Compound  Space group  System  Theory  Remark  Result  observed
ZrHfC  Imma, orthorhombic  -  r²SCAN  -  computed VBM–CBM gap 0.0 eV  -
InCsP$_2$S$_7$  C2, monoclinic  -  r²SCAN  -  self-trapped hole level depth 1.22 eV; E$_{ST}$ (hole) 0.32 eV  -
Tb4Bi3Te  I4/mmm  (001) surface  RPBE  on the TbBi side of (001), next to Tb  RPBE dissociative adsorption energy of H$_2$O (adjacent fragments) -0.20 eV  -
MoY$_7$Lu$_8$O$_{24}$(10-10) slab  P-3m1, trigonal  -  r²SCAN  may be polar  surface energy per unit area 1.2 J m-2  -
TaBi$_5$Ag$_{18}$Se$_{18}$  P1, triclinic  -  HSE  -  computed VBM–CBM gap 0.6 eV  -
TlSc3N2  P6_3/mmc, No. 194  -  r²SCAN  -  bulk modulus 130 GPa  -
TiMn$_{16}$Si$_{15}$O$_{48}$(-111) slab  P1, triclinic  -  r²SCAN  -  surface energy per unit area 0.8 J m-2  -
KCdZn2(BO3)2F  P-31c  -  r²SCAN  -  self-trapped hole level depth 1.65 eV; E$_{ST}$ (hole) 0.584 eV  -
Al$_3$Fe$_8$  C2/m, monoclinic  -  r²SCAN  -  shear modulus μ 63 GPa; modulus of elasticity 165 GPa  -
Ga$_8$Cu$_7$TlO$_{16}$  P1, triclinic  -  r²SCAN  -  volume 13 Å3/atom  -
wurtzite GaAs  P6$_3$mc, hexagonal  -  G0W0 with spin-orbit coupling  -  computed VBM–CBM gap 1.4 eV  GaAs (phase not stated): band gap 1.43 eV (E0 gap)
Li$_2$CoTi$_4$O$_{20}$As$_4$  P1, triclinic  -  r2SCAN+U  the magnetic order is undecided  maximum local magnetic moment 2.61 μB; saturation magnetisation μ_0M_s 0.09 T; E(lowest non-FM order) − E(FM) 0.0 meV per magnetic atom  -
KLaSi(CN2)4  P21212  -  r2SCAN+rVV10  -  magnetic moment 0.0 μ_B/atom  -
Bi$_3$Ag(031) slab  Imm2, orthorhombic  -  r2SCAN+rVV10  -  surface energy per unit area 0.5 J m-2  -
Tm$_2$BaTe$_4$  Pnma, orthorhombic  -  the study of doping limits (r2SCAN, against HSE06's band edges)  -  n-type pinning energy below the CBM -0.87 eV; p-type Fermi level limit above E$_v$ -0.58 eV  -
Lu16Bi15AuO48  P1  -  r²SCAN  -  magnetic moment 0.0 μ_B/atom  -
pseudowollastonite (CaSiO3)  C2/c  -  an estimate of Ce³⁺'s light (r2SCAN+U ΔSCF and a learned potential's force constants, scaled to measurement)  -  predicted energy of the 5d–4f luminescence of Ce³⁺ 3.42 eV  -
Ti$_3$Sc$_2$Ge$_4$(30-2) slab  P2$_1$/c, monoclinic  -  r²SCAN  -  surface energy per unit area 1.7 J m-2  -
Al$_2$Mg$_2$S$_5$  P-3m1, trigonal  -  a learned potential, on slabs that it relaxed and DFT didn't  -  average surface energy of the equilibrium crystal shape from slabs relaxed with a machine-learned potential rather than DFT 0.23 J m-2; relative area of the predominant {hkl} family on the equilibrium crystal shape (ECS), from MLIP-optimized slabs without DFT reoptimization 73 %; Wulff shape flatness (MLIP-relaxed slabs, no DFT relaxation) 5.05; equilibrium morphology elongation (slabs optimised with an ML potential, not with DFT) 1; sphericity Ψ of the Wulff construction from slabs optimized with a machine-learned interatomic potential and not with DFT 0.60  -
Sr$_3$As$_2$O$_8$  R-3m, rhombohedral  -  r²SCAN  -  electronic dielectric permittivity ε$_{el}$ (r2SCAN meta-GGA) 3.15  -
La$_2$PbTe$_4$  I-42d, tetragonal  -  a fit to the RPA's screening (on r2SCAN's bands)  -  screening parameter 1.22 Å⁻¹  -
CdBi2  Pnnm  (101) surface  r2SCAN+rVV10  -  electron work function 4.1 eV  -
W$_{16}$YbBa$_7$O$_{48}$  Cm, monoclinic  -  r2SCAN+U  -  calculated density 7.54 g cm⁻³; decomposition energy (negative if stable) 86 meV/atom  -
Ag$_2$Mg$_4$La  P4$_2$/mnm, tetragonal  -  r2SCAN+rVV10  -  shear modulus μ 23 GPa; modulus of elasticity 61 GPa  -